WMoN2 (P63/mmc), Ti substituting for W, 1 in 8 | PET-MAD-S 1.6 (machine-learned potential) | substitution energy -3.70 eV
silver sulfide bromide (R3, rhombohedral), Te dopant on a S site (Te$_\text{S}$), 1 out of 7 | PET-OMat-S (machine-learned potential) | substitution energy -0.01 eV
MgCdZnO3 (P3m1), Cu substituting for Mg, under -1% of biaxial strain in the (0001) plane, 1 in 4 | PBE+D3 (remark: doubtful: it includes the strain energy of another functional's geometry) | substitution energy 5.07 eV
AuCdSn$_2$ (P-3m1, trigonal), In dopant on a Cd site (In$_\text{Cd}$), 1 out of 9 | PBE+D3(BJ) (remark: doubtful: it includes the strain energy of another functional's geometry) | substitution energy 0.03 eV